Computed values

With transition-state theory on ωB97M-V//r2SCAN+rVV10, we obtain for the reaction O-H* + Hf(NMe2)4 → O-Hf(NMe2)3* + HNMe2 (Hf(NMe2)4 = tetrakis(dimethylamido)hafnium) at a full inhibitor layer of aniline (bound by aniline + OH* → C6H6N* + H2O; 4.5 per nm²), less one molecule per cell, on a-Al2O3 (7.2 OH/nm²) (1.11 nm² cell, gas at 10 Pa) (remark: not checked against measurements; from a constrained structure, not a true saddle; one patch of a glass that a learned potential made; the final products' energy is unknown; the slab has a lower form; with estimated vibrations) a log10 of the net rate per site in s⁻¹ at 150 °C, ignoring competing reactions of -44.7, a log10 of the net rate per site in s⁻¹ at 250 °C, ignoring competing reactions of -37.4 and a log10 of the net rate per site in s⁻¹ at 350 °C, ignoring competing reactions of -32.4.

With transition-state theory on rev-vdW-DF2//r2SCAN+rVV10, we obtain for the reaction Ru(C6H6)(chd·H)* + H2 → RuH(C6H6)* + chd·H2 on amorphous SiO2 with 4.1 OH per nm², carrying the product of O-H* + Ru(C6H6)(chd) → O-Ru(C6H6)(chd·H)* (1.45 nm² cell, gas at 10 Pa) (remark: not checked against measurements; a lower path may exist; one patch of a glass that a learned potential made; the precursor's own reaction is doubtful; the reference surface relaxed to a lower form; the slab has a lower form) a log10 of the net rate per site in s⁻¹ at 150 °C, ignoring competing reactions of -9.7, a log10 of the net rate per site in s⁻¹ at 250 °C, ignoring competing reactions of -7.0, a log10 of the net rate per site in s⁻¹ at 350 °C, ignoring competing reactions of -5.1 and a log10 of the net rate per site in s⁻¹ at 450 °C, ignoring competing reactions of -3.7.

With transition-state theory on rev-vdW-DF2//r2SCAN+rVV10, we obtain for the reaction HfCp(NMe2)3 → C11H22HfN3* + H* (by C-H scission; HfCp(NMe2)3 = (cyclopentadienyl)tris(dimethylamido)hafnium) at a full inhibitor layer of methanethiol (bound by MeSH → CH3S* + ½ H2; 6.3 per nm²) on bare ruthenium(0001) (1.57 nm² cell, gas at 10 Pa) (remark: not checked against measurements; a product has no bond to the surface, and might desorb; an unconfirmed saddle; assumes that the H is carried off; the inhibitors move aside, over an unknown barrier; with estimated vibrations) a log10 of the net rate per site in s⁻¹ at 150 °C, ignoring competing reactions of -21.1, a log10 of the net rate per site in s⁻¹ at 250 °C, ignoring competing reactions of -18.4 and a log10 of the net rate per site in s⁻¹ at 350 °C, ignoring competing reactions of -16.6.

With transition-state theory on rev-vdW-DF2//r2SCAN+rVV10, we obtain for the reaction PCl3 → PCl2* + Cl* on pristine Ge(100) with tilted dimers in a p(2×2) arrangement (1.28 nm² cell, gas at 10 Pa) (remark: this method missed its lab check on sticking probabilities; a by-product's leaving isn't counted; a lower path may exist; the product can fall back, so it assumes a further step that takes 1 s) a log10 of the net rate per site in s⁻¹ at 150 °C, ignoring competing reactions of 4.3, a log10 of the net rate per site in s⁻¹ at 250 °C, ignoring competing reactions of 4.1, a log10 of the net rate per site in s⁻¹ at 350 °C, ignoring competing reactions of 2.8 and a log10 of the net rate per site in s⁻¹ at 450 °C, ignoring competing reactions of 0.8.

Calculations on the reaction Ru(EtCp)(NC4H4) → Ru(NC4H4)* + EtCp* (Ru(EtCp)(NC4H4) = (ethylcyclopentadienyl)(pyrrolyl)ruthenium) on Cu2O(100) with bridging OH at an areal density of 5.6/nm², standing in for copper's native oxide (1.43 nm² cell, gas at 10 Pa) with transition-state theory on optB88-vdW//r2SCAN+rVV10 (remark: r2SCAN+rVV10 missed its lab check on sticking probabilities; the product can fall back, so it assumes a further step that takes 1 s; with estimated vibrations) yield a log10 of the net rate per site in s⁻¹ at 150 °C, ignoring competing reactions of -28.4, a log10 of the net rate per site in s⁻¹ at 250 °C, ignoring competing reactions of -25.1, a log10 of the net rate per site in s⁻¹ at 350 °C, ignoring competing reactions of -23.4 and a log10 of the net rate per site in s⁻¹ at 450 °C, ignoring competing reactions of -22.1.

With transition-state theory on rev-vdW-DF2//r2SCAN+rVV10, we obtain for the reaction Si-H* + SiH3Me → Si-SiH2Me* + H2 (SiH3Me = methylsilane) on H–Si(110) (every top-layer Si singly H-terminated) (1.25 nm² cell, gas at 10 Pa) (remark: this method missed its lab check on sticking probabilities; a lower path may exist) a log10 of the net rate per site in s⁻¹ at 150 °C, ignoring competing reactions of -24.7, a log10 of the net rate per site in s⁻¹ at 250 °C, ignoring competing reactions of -19.7, a log10 of the net rate per site in s⁻¹ at 350 °C, ignoring competing reactions of -16.2 and a log10 of the net rate per site in s⁻¹ at 450 °C, ignoring competing reactions of -13.7.

Calculations on the reaction TaCl5 → TaCl4* + Cl* at a full inhibitor layer of aniline (bound by aniline → C6H6N* + ½ H2; 2.0 per nm²), less one molecule per cell, on bare W(110) (1.48 nm² cell, gas at 10 Pa) with transition-state theory on rev-vdW-DF2//r2SCAN+rVV10 (remark: not checked against measurements; the inhibitors move aside, over an unknown barrier; the product can fall back, so it assumes a further step that takes 1 s; with estimated vibrations) yield a log10 of the net rate per site in s⁻¹ at 250 °C, ignoring competing reactions of -0.2, a log10 of the net rate per site in s⁻¹ at 400 °C, ignoring competing reactions of -0.1 and a log10 of the net rate per site in s⁻¹ at 550 °C, ignoring competing reactions of -0.1.

Calculations on the reaction MoO2Cl2 → MoO2Cl* + Cl* on bare Cu(111) (0.88 nm² cell, gas at 10 Pa) with transition-state theory on optB88-vdW//r2SCAN+rVV10 (remark: r2SCAN+rVV10 missed its lab check on sticking probabilities; the product can fall back, so it assumes a further step that takes 1 s) yield a log10 of the net rate per site in s⁻¹ at 150 °C, ignoring competing reactions of 1.3, a log10 of the net rate per site in s⁻¹ at 250 °C, ignoring competing reactions of -1.5, a log10 of the net rate per site in s⁻¹ at 350 °C, ignoring competing reactions of -3.3 and a log10 of the net rate per site in s⁻¹ at 450 °C, ignoring competing reactions of -4.6.

With transition-state theory on optB88-vdW//r2SCAN+rVV10, we obtain for the reaction SiH3(NiPr2) → SiH3* + NiPr2* (SiH3(NiPr2) = (diisopropylamino)silane) at a full inhibitor layer of butanethiol (bound by BuSH → C4H9S* + ½ H2; 5.9 per nm²) on bare molybdenum(110) (1.54 nm² cell, gas at 10 Pa) (remark: not checked against measurements; a structure isn't fully relaxed; from a constrained structure, not a true saddle; the final products' energy is unknown; the inhibitors move aside, over an unknown barrier; with estimated vibrations) a log10 of the net rate per site in s⁻¹ at 150 °C, ignoring competing reactions of -70.7, a log10 of the net rate per site in s⁻¹ at 250 °C, ignoring competing reactions of -57.5 and a log10 of the net rate per site in s⁻¹ at 350 °C, ignoring competing reactions of -48.5.

With transition-state theory on ωB97M-V//r2SCAN+rVV10, we obtain for the reaction Si-H* + BuSH → Si-SBu* + H2 (BuSH = butanethiol) on (0001)-oriented 4H-SiC whose topmost Si atoms each carry one chemisorbed H (0.98 nm² cell, gas at 10 Pa) (remark: r2SCAN+rVV10 missed its lab check on sticking probabilities; on the hexagonally stacked one of this polytype's two terraces) a log10 of the net rate per site in s⁻¹ at 150 °C, ignoring competing reactions of -24.6, a log10 of the net rate per site in s⁻¹ at 250 °C, ignoring competing reactions of -20.0, a log10 of the net rate per site in s⁻¹ at 350 °C, ignoring competing reactions of -16.9 and a log10 of the net rate per site in s⁻¹ at 450 °C, ignoring competing reactions of -14.6.

With transition-state theory on HSE06-D3(BJ)//r2SCAN+rVV10, we obtain for the reaction MoO2Cl2 → MoO2Cl* + Cl* at a full inhibitor layer of aniline (bound by aniline + OH* → C6H6N* + H2O; 4.2 per nm²) on a-HfO2 (6.7 OH/nm²) (1.19 nm² cell, gas at 10 Pa) (remark: not checked against measurements; an unconfirmed saddle; in the adsorbed product the ligand only bridges to the surface; one patch of a glass that a learned potential made; the product can fall back, so it assumes a further step that takes 1 s; with estimated vibrations) a log10 of the net rate per site in s⁻¹ at 250 °C, ignoring competing reactions of -16.5, a log10 of the net rate per site in s⁻¹ at 400 °C, ignoring competing reactions of -15.9 and a log10 of the net rate per site in s⁻¹ at 550 °C, ignoring competing reactions of -15.5.

Calculations on the reaction Ru(tmm)(CO)3 → Ru(tmm)(CO)2* + CO (Ru(tmm)(CO)3 = tricarbonyl(trimethylenemethane)ruthenium) at a full inhibitor layer of (dimethylamino)trimethylsilane (bound by SiMe3(NMe2) + H* → SiC3H9* + C2H7N; 2.5 per nm²) on amorphous Si2N2O with surface coverages of 1.7 nm⁻² for NH2, 3.4 nm⁻² for OH and 3.4 nm⁻² for NH (1.18 nm² cell, gas at 10 Pa) with transition-state theory on HSE06-D3(BJ)//r2SCAN+rVV10 (remark: not checked against measurements; a spectator ligand has slipped on or left its metal; from a constrained structure, not a true saddle; its edge-sharing tetrahedra may be unusually reactive; one patch of a glass that a learned potential made; the slab has a lower form; with estimated vibrations) yield a log10 of the net rate per site in s⁻¹ at 150 °C, ignoring competing reactions of -28.2, a log10 of the net rate per site in s⁻¹ at 250 °C, ignoring competing reactions of -22.8 and a log10 of the net rate per site in s⁻¹ at 350 °C, ignoring competing reactions of -19.1.

Calculations on the reaction N-H* + Ru(tmm)(CO)3 → N-Ru(CO)3(tmm·H)* (Ru(tmm)(CO)3 = tricarbonyl(trimethylenemethane)ruthenium) at a full inhibitor layer of butylamine (bound by BuNH2 → C4H11N*; 1.7 per nm²) on amorphous Si3N4 surface with 4.3 NH2 nm⁻² and 4.3 NH nm⁻² (1.16 nm² cell, gas at 10 Pa) with transition-state theory on optB88-vdW//r2SCAN+rVV10 (remark: not checked against measurements; a higher saddle may lie on the way; an unconfirmed saddle; its edge-sharing tetrahedra may be unusually reactive; one patch of a glass that a learned potential made; other bonds change too; the product can fall back, so it assumes a further step that takes 1 s; the slab has a lower form; with estimated vibrations) yield a log10 of the net rate per site in s⁻¹ at 150 °C, ignoring competing reactions of -5.1, a log10 of the net rate per site in s⁻¹ at 250 °C, ignoring competing reactions of -4.6 and a log10 of the net rate per site in s⁻¹ at 350 °C, ignoring competing reactions of -5.7.

With transition-state theory on HSE06-D3(BJ)//r2SCAN+rVV10, we obtain for the reaction O-[C3H9Si]* + HfCl4 → O-HfCl3* + [C3H9Si]Cl at a full inhibitor layer of (dimethylamino)trimethylsilane (bound by SiMe3(NMe2) + H* → SiC3H9* + C2H7N; 3.9 per nm²) on amorphous Ta2O5 with 4.7 OH per nm² (1.27 nm² cell, gas at 10 Pa) (remark: not checked against measurements; a higher saddle may lie on the way; one patch of a glass that a learned potential made; the slab has a lower form; with estimated vibrations) a log10 of the net rate per site in s⁻¹ at 150 °C, ignoring competing reactions of -23.5, a log10 of the net rate per site in s⁻¹ at 250 °C, ignoring competing reactions of -19.1 and a log10 of the net rate per site in s⁻¹ at 350 °C, ignoring competing reactions of -16.1.

Calculations on the reaction Hf(NMe2)4 → Hf(NMe2)3* + NMe2* (Hf(NMe2)4 = tetrakis(dimethylamido)hafnium) at a full inhibitor layer of ethanol (bound by EtOH + OH* → C2H5O* + H2O; 3.4 per nm²), less one molecule per cell, on a-MoO3 with 4.1 OH/nm² (Mo native oxide model) (1.46 nm² cell, gas at 10 Pa) with transition-state theory on r2SCAN+rVV10 (remark: not checked against measurements; a structure isn't fully relaxed; from a constrained structure, not a true saddle; one patch of a glass that a learned potential made; other bonds change too; the product can fall back, so it assumes a further step that takes 1 s; with estimated vibrations) yield a log10 of the net rate per site in s⁻¹ at 150 °C, ignoring competing reactions of 2.5, a log10 of the net rate per site in s⁻¹ at 250 °C, ignoring competing reactions of 2.1 and a log10 of the net rate per site in s⁻¹ at 350 °C, ignoring competing reactions of 1.8.

With transition-state theory on rev-vdW-DF2//r2SCAN+rVV10, we obtain for the reaction [C4H10O3P]H* + MoCl5 → [C4H10O3P]MoCl4* + HCl at a full inhibitor layer of butylphosphonic acid (bound by BuPO3H2 + OH* → PC4H10O3* + H2O; 4.5 per nm²), less one molecule per cell, on hydroxylated m-ZrO2(-111) with 4.5 × 10¹⁴ bridging OH/cm² (1.33 nm² cell, gas at 10 Pa) (remark: not checked against measurements; a chelated product may be lower; an unconfirmed saddle; the reference layer relaxed to a lower form; the separated products may be too high; with estimated vibrations) a log10 of the net rate per site in s⁻¹ at 250 °C, ignoring competing reactions of -3.3, a log10 of the net rate per site in s⁻¹ at 400 °C, ignoring competing reactions of -2.7 and a log10 of the net rate per site in s⁻¹ at 550 °C, ignoring competing reactions of -2.3.